Simulation summary

We ran LAK on r2SCAN geometries on GaAs (F-43m) with Be on 3.7% of the Ga sites (8.1×10²⁰ cm⁻³) (periodic array of neutral dopants, at the undoped r2SCAN lattice, no spin-orbit coupling) (remark: not checked against measurements) and found that its zone-folding-corrected Fermi velocity ratio vF(doped)/vF(undoped band) is 0.99, its retained spectral weight (unfolded band, Fermi surface) is 99 %, its projection of the band onto Be atoms at the Fermi surface is 0.9 % and its host band weight on the substitution site before doping (at the Fermi surface) is 1.1 %.

We ran DD-PBE0 on HSE06 geometries on Mn_{Ga} in gallium mononitride (charge +2, spin 1, about C3v symmetry, nucleus: N with 1 Mn at 1.81 Å and 3 Ga at 2.04 Å, 1.81 Å from the atom with the most spin, mean of 4 alike) and found that its ¹⁴N Fermi contact hyperfine constant is -2.53 MHz, its b(¹⁴N) in A∥ = a + 2b is -2.07 MHz, its CQ(¹⁴N) is 1.17 MHz and its net spin within the atom's Voronoi cell is -0.045 electrons.

When wurtzite AlN alloyed with Zn and Ti at 8.33% and 8.33% of the cation sites, respectively ((0001) growth plane, 0% biaxial strain, one quasi-random Al40Zn4Ti4N48 simulation cell, free of domain walls) is calculated with r2SCAN (remark: the same calculation in r2SCAN+rVV10 missed its lab check), the piezoelectric strain coefficient d33,f of a clamped thin film, normal to the film plane is 5.06 pm/V.

We ran r2SCAN on Ir_{i} in α-quartz silicon(IV) oxide (spin magnetic moments of 0 and 1 μB in charge states -1 and -2, respectively, metastable in charge state -1) (remark: such energies were too low in their lab check) and found that its vertical defect-to-conduction-band transition energy, initial charge -2 is 2.64 eV and its vertical PL energy, valence band hole captured by the defect at q = -2 is 3.96 eV.

We ran LDA on perovskite SrTiO3 ((110) film clamped to the lattice of SrRuO3, space group Cc, pseudocubic axes a ≤ b, single domain at 0 K and fixed strain) (remark: the same calculation in r2SCAN+rVV10 missed its lab check; functionals disagree on how polar it is; seems to include a switch that may be irreversible; the cell is polar, so this may be a frozen ferroelectric's response; r2SCAN+rVV10 missed a lab check of how strain shifts anatase's soft mode; omits the quantum motion that keeps real SrTiO3 non-polar) and found that its through-thickness polarization induced by a 1 MV/cm field (polarity with the stronger response) is 25.86 μC cm⁻² and its energy-storage density W at 1 MV/cm normal to the film in the softer sense is 6.09 J/cm³.

When the open [1-100] step on the (0001) surface of cobalt metal (P63/mmc) (vicinal (11-26), 3.7 Å terraces, step height 1 ML, no reconstruction, avg. of 2 alternating steps) is calculated with PBEsol, the decrease in step formation energy per step period upon structural relaxation is 89 meV, the number of extra broken bonds per step period relative to the terraces (2.92 Å cutoff) is 4, the step-edge repeat length is 4.25 Å and the step height h is 1.98 Å.

When the aqueous cleavage of the Si-H bond of Si(SiH3)(CH3)(OH)-H (a cluster model of silicon with carbon) by water (associative pathway in pure water, 3 extra explicit H2O) is calculated with ωB97M-V/SMD//B3LYP-D4 (remark: this method missed its lab check), the ΔE_elec of the reactant complex vs. separated reactants is -29.9 kJ/mol, the electronic energy of the first transition state (Si–O bond formation with hydrogen transfer) with respect to the isolated reactants is 56.2 kJ/mol, the electronic energy of the adduct intermediate relative to the separated reactants is 56.0 kJ/mol, the electronic energy of the second transition state relative to the separated reactants (Si-H breaks and 2 H transfers) is 80.4 kJ/mol and the Eel(product complex) − Eel(separated reactants) is -89.6 kJ/mol.

When the band of the bend of GeH bonded to Cl and two Si (the lower in wavenumber of 2 such; one mode per cell) at the reacting site before the step Cl* + H* → HCl(g) (with one atom from each of two neighbouring top atoms that aren't dimerised (GeH-Cl and GeH-H); each site atom also has an outer H) on Si (001) (2×1 phase, H-capped elsewhere) (lateral cell size 2.4 nm²) is calculated with r2SCAN+rVV10 (remark: not checked against measurements; this method's intensities are noisy on Si and Ge, and weak ones by twofold or more), the IR intensity per cell with the field normal to the surface is 0.0 km/mol.

When randomly placed interstitial O atoms in RuSi (Pm-3m) (2.8 per 100 lattice sites) is calculated with PBEsol, the ρ is 8.52 g/cc and the volume change relative to the perfect crystal with the same number of lattice sites (uncertainty at least 0.5 percentage points) is 2.4 %.

When a free-standing (001) film of 6 cation layers cut from polar orthorhombic (Pca21) ZrO2 (polar axis c, 1×2 cell, with 2 × (OH⁻ added on the positive face and H⁺ added on the negative face), doped with 1 Ti for Zr per 53 Å² cell, dopants in the outermost cation layer at the polarization's positive face) is calculated with r2SCAN on r2SCAN+rVV10 geometries (remark: not checked against measurements; sensitive to the arrangement of H), the doping-induced shift of the vacuum level at the positive polar face relative to that at the negative polar face is -0.09 eV.

We ran RPBE on boron interstitial impurity at the (110) twin interface in MnP-type NiSi (A = 0.68 nm² per solute) (remark: not checked against measurements; the fracture surfaces are metastable) and found that its change in Griffith work of interfacial separation per solute atom (Rice-Wang, negative if embrittling), solute at the energetically preferred site on either fracture surface is -1.32 eV.

When Al(Me-amd)Cl2 adsorbed on Al/Sc-terminated Al3Sc(111) (Me-amd: N,N'-dimethylacetamidinate) is calculated with r2SCAN+rVV10//rev-vdW-DF2 (remark: the same calculation in rev-vdW-DF2 missed its lab check on binding energies; a pose with a barely broken bond is lower; some starts fell apart, so it may be short-lived), the adsorption Gibbs free energy ΔG_ads(T, p) at T = 200 °C and p = 10 Pa, harmonic approximation is 0.04 eV, the adsorption Gibbs free energy ΔG_ads(T, p) at T = 300 °C and p = 10 Pa, harmonic approximation is 0.35 eV and the adsorption Gibbs free energy ΔG_ads(T, p) at T = 400 °C and p = 10 Pa, harmonic approximation is 0.65 eV.